DFT results

Pb5CdS6 (P-3m1), (10-10)-oriented surface, thickness t = 10.7 Å by DFT-PBEsol => surface energy 0.48 J m⁻²
CaSnTeO6 (P312), (11-20) surface, 5.3 Å film by hybrid DFT (HSE06) => ionisation energy 8.08 eV
Y2CrMnO6 (P2_1/c), neutral Mn-on-Y antisite, 40-atom supercell, referenced to the pure elements by vdW-DF2 (remark: not the ground state; doubtful: it includes the strain energy of another functional's geometry) => formation enthalpy 5.30 eV
ordered Hg0.25Zn0.75S (Pm), neutral vacant S site (site 4 of 4), 32-atom supercell, referenced to the pure elements by MACE-MPA-0 (machine-learned potential) => formation enthalpy 1.44 eV
BeZnTe2 (Cm), (010)-oriented surface, thickness t = 8.2 Å by DFT (r2SCAN) => surface energy 0.35 J m⁻²
SrMoF6 (Fm-3m), (001)-oriented surface, thickness t = 13.0 Å by DFT-PBEsol => surface energy 0.23 J m⁻²
FrLiTe (P4/nmm) by PET-MAD-S 1.6 (machine-learned potential) => volume 36.4 Å^3/atom
BaZnAl3, (100)-cut slab, around 13 angstroms thick, outermost zinc swapped out for cadmium by DFT-PBEsol => electron work function 3.61 eV
Mo6CoPt (P4/mmm), neutral Mo-on-Co antisite, 32-atom cell by DFT (r2SCAN) => density of electronic states g(E) within roughly 0.4 eV on either side of the Fermi level 0.874 states/eV per atom, spin polarization around the Fermi energy -9.45 %, total magnetic moment per cell 4.162 μB, highest spin moment of any atom 1.433 μB
Mg2MnI6 (P-31m) by PBEsol+DMFT => maximum long-time d-shell magnetic moment in the paramagnetic phase 4.869 μB, max. d-shell μ_inst 4.882 μB
CoAgAl2 (P-3m1), (11-20)-oriented surface, thickness t = 8.5 Å by GAM (remark: doubtful: it includes the strain energy of another functional's geometry) => surface energy 1.97 J m⁻²
In2AlNP2 (P1), S-on-N substitution (next to 4 In), 1/4 substitution by DFT-PBEsol => substitution energy E_sub -1.49 eV